GW (G₀W₀@PBE) predicts that δ-AlK$_{3}$F$_{6}$ (Immm starting geometry) (remark: doubtful: differences from other cells or methods may come from unequal k-meshes, smearings or other settings) has a theoretical lowest direct bandgap of 10.33 eV.

HSE predicts that KClF$_{6}$ in #166 (biaxially strained by +0.8% in the (11$\bar{2}$0) plane) has a theoretical lowest direct bandgap of 4.554 eV, a strain energy of -0.103 meV atom⁻¹ and an average of the two in-plane principal stresses (tension taken as positive) of 0.216 GPa.

mBJ predicts that Sn$_{3}$HfO$_{8}$ in #3 (under an applied pressure of 6 GPa) has a theoretical lowest direct bandgap of 4.467 eV.

GGA-PBEsol predicts that MgB$_{2}$SiN$_{4}$ in #121 has a theoretical lowest direct bandgap of 2.829 eV.

DD-RSH-CAM predicts that C$_{22}$H$_{8}$NiO$_{6}$S$_{12}$ in #14 (under an applied pressure of 3 GPa) has a theoretical lowest direct bandgap of 1.018 eV.

In the lab, LiTaO3 (R3c) at ambient pressure shows a smallest direct gap of 4.9 eV (298 K). HSE gives LiTaO3 in Pnma (at 12 GPa) a theoretical lowest direct bandgap of 4.803 eV.

ωB97X gives Ba3ZnP2O in P4/mmm (at 3 GPa) a theoretical lowest direct bandgap of 5.617 eV.

GGA-PBEsol predicts that RbLiCrO4 in P63 has a theoretical lowest direct bandgap of 3.014 eV.

HSE06@PBE gives HgK$_{4}$P$_{2}$ in #166 (biaxially strained by +0.5% in the (11$\bar{2}$0) plane) a theoretical lowest direct bandgap of 1.629 eV.

GW (G₀W₀@r2SCAN) gives Ga$_{6}$P$_{4}$SbAs in #21 a theoretical lowest direct bandgap of 1.629 eV.

HSE predicts that NbLa$_{3}$O$_{7}$ in #63 (+3.6% shear deformation between [001] and [100]) has a theoretical lowest direct bandgap of 4.588 eV, a strain energy of 5.601 meV atom⁻¹ and a τ$_{shear}$ of 3.334 GPa.

HSE gives CsGaO2 in Fd-3m a theoretical lowest direct bandgap of 4.861 eV.